{"compound": "germanium at the coincidence-lattice interface between the (001) faces of Mo and TiN", "system": "0.79 nm² of interface per solute atom, surface cell ratio 8:9, relative rotation 45°, residual TiN strain -0.7% / -0.7%", "method": "r²SCAN", "remark": "not checked against measurements; an idealized interface, with no sites tried inside the TiN", "segregation energy at the most stable site, relative to a substitutional site in bulk Mo (negative = favorable segregation) [eV]": -1.87}
{"compound": "Sn solute at the Σ13 (431)/[-111] symmetrical tilt grain boundary of bcc Mo", "system": "1 solute atom per 1.01 nm²", "method": "PBEsol", "remark": "the same calculation in r2SCAN missed its lab check", "segregation energy at the most stable site, relative to a substitutional site in bulk Mo (negative = favorable segregation) [eV]": -0.75}
{"compound": "F segregant at the coincidence interface between Mo(110) and β-Si3N4(0001)", "system": "1.05 nm² of interface per solute atom, surface cell ratio 15:2, relative rotation 19.5°, residual Si3N4 strain 3.6% / 1.5%", "method": "r²SCAN", "remark": "not checked against measurements; an idealized interface, with no sites tried inside the Si3N4; a lower, rearranged form isn't counted", "segregation energy at the most stable site, relative to a substitutional site in bulk Mo (negative = favorable segregation) [eV]": -4.49}
{"compound": "Sn at the Mo/SiO2 coincidence phase boundary, (110) plane of Mo against the O-terminated (0001) plane of α-quartz SiO2", "system": "solute at the most compressed of the Mo sites, 1.19 nm² of interface per solute, matching 17:6 surface unit cells, rotated 4.7°, SiO2 at -0.9% and -4.3% strain", "method": "r²SCAN", "remark": "not checked against measurements; an idealized interface, with no sites tried inside the SiO2; the partner has distorted", "segregation energy relative to a substitutional site in bulk Mo (negative = favorable segregation) [eV]": 0.20}